[r2SCAN+rVV10] LaC2BrO6 (C2/c): formation energy = -1.90 eV atom⁻¹
[DD-r2SCANH with spin-orbit coupling] In2TeSe2 (I41md): computed bandgap energy = 2.49 eV
[r2SCAN meta-GGA] ThPt2Al2 (P4/nmm): volumetric mass density = 11.85 g/cm³, energy relative to competing phases = -5 meV per atom, cohesion energy = 6.08 eV atom⁻¹, total DOS at the Fermi energy = 0.61 per eV per atom
[r2SCAN meta-GGA] UTc2Ni (P4/mmm): V/N = 15.1 Å³/atom
[r2SCAN meta-GGA] NdMn4Al8 (I4/mmm) (remark: 4f moments left out): max. atomic moment = 2.86 Bohr magnetons, μ0M = 0.00 T, abs((N_↑ − N_↓)/(N_↑ + N_↓)) at EF = 0.00 %, min(E_non-FM) − EFM = -7 meV per magnetic atom
[r2SCANh] La24In7SbO48 (Cm): computed bandgap energy = 3.18 eV
[r2SCAN meta-GGA] Ti5VC3(001) (C2/m): vacuum work function = 4.20 eV
[r2SCAN meta-GGA] CaB2O4 (P21/c): volumetric mass density = 3.33 g/cm³, energy relative to competing phases = 28 meV per atom, cohesion energy = 6.60 eV atom⁻¹; vs measured: CaB2O4 (calciborite, Pccn): density = 2.885 g/cm³ (X-ray density)
[r2SCAN meta-GGA] Dy2AuZn16 (R3m): elastic shear modulus = 56 GPa, elastic modulus = 141 GPa
[r2SCAN meta-GGA] Ta2Si (Fddd), (131) surface: vacuum work function = 4.47 eV
[BEEF-vdW, on RPBE's structures] CrB-type YGe (Cmcm), (010) surface: adsorption energy ΔE_O calculated with the BEEF-vdW functional = -1.69 eV
[r2SCAN meta-GGA] Fe5Pt6Ge(011) (Immm): vacuum work function = 4.71 eV
[r2SCAN meta-GGA] Zr2PtAl3 (P63/mmc): B0 = 145 GPa
[HSE06 (on a learned potential's structures, which DFT didn't relax again where its forces were small, with any size correction from that potential's own relaxations, and in HSE06's lattice)] Ag2MgSiS4 (I-42m): Ag vacancy migration barrier for 3D diffusion (HSE06) = 1.419 eV
[HSE06 hybrid DFT] CaSiF6 (R-3): computed bandgap energy = 10.16 eV
[r2SCAN meta-GGA] LaN (I4mm): volumetric mass density = 6.75 g/cm³, energy relative to competing phases = -201 meV per atom, cohesion energy = 5.89 eV atom⁻¹; vs measured: LaN (Fm-3m): cohesive energy = 289 kcal/mol (six-coordinate structure); LaN (cubic, Fm-3m): density = 6.73 g/cm³ (298 K)